PBEsol ΔSCF on HSE06 geometries gives a Si atom (bonded to 1 H at 1.71 Å and 4 Si at 2.33 to 2.53 Å; bonded to the added H; 6.3 Å into the Si from the interface) at interstitial H (charge -1; 7.3 Å into the Si from the interface) in a stack of pseudomorphic Si0.5Ge0.5 on Si(001) (remark: atoms' shifts narrowly missed their lab check; one small model of the interface; the frozen core made Si's shifts 12% too large in test molecules; includes this model's interface dipole) a Si 2p XPS chemical shift relative to the average binding energy inside defect-free Si0.5Ge0.5 of -0.37 eV, an initial-state contribution to the Si 2p core-level shift relative to the mean line position inside defect-free Si0.5Ge0.5 of -0.45 eV and a screening contribution to the Si 2p core-level shift, referenced to the average inside the Si0.5Ge0.5 without the defect of 0.08 eV.

r2SCAN gives a Ga atom (bonded to 5 O; to 4 O without the defect; 3.67 Å from the defect) at an O vacancy (charge +2; the missing O was bonded to 2 Ga and 1 Zn; nearest metals Zn at 2.2 Å, Ga at 2.4 Å, Ga at 2.9 Å, Zn at 3.3 Å and Ga at 3.3 Å) in non-crystalline Ga-Zn oxide of metal composition Ga:Zn = 5:1 (remark: not checked against measurements; a learned potential made the glass; includes a lasting rearrangement of the glass; without the cell's charged background, about 0.2 eV higher per unit of positive charge; with the core hole its sign may differ) an initial-state Ga 1s core-level binding energy shift relative to the Ga average in the defect-free film of 0.06 eV and an initial-state Ga 1s core-level binding energy shift relative to the same atom in the defect-free structure of 0.30 eV.

LAK on r2SCAN geometries gives tin-doped InSb (F-43m) with a dopant concentration of 4.5×10²⁰ atoms/cm³ (3.12% of the antimony replaced) (periodic dopant array, charge state q = 0, cell fixed to the undoped r2SCAN+rVV10 lattice, no SOC) (remark: not checked against measurements) a root-mean-square matrix element for hole scattering by dopants, multiplied by the cell volume, at wavevector transfer 0.48 Å⁻¹ and 0.25 eV from the band edge of 92 eV Å³.

optB88-vdW//rev-vdW-DF2 gives atomic F coadsorbed with a pre-existing Si adlayer (14.5 atoms nm⁻²) on Si-terminated tetragonal WSi2(112) (surface cell area 1.24 nm²) (remark: the same calculation in rev-vdW-DF2 missed its lab check on clean surfaces; the surface itself rearranges; the search may have missed a lower arrangement of the layer) an adsorption energy E_ads (negative = bound) of -5.75 eV and a coverage-induced change in adsorption energy from the clean surface (positive if weaker) of -0.12 eV.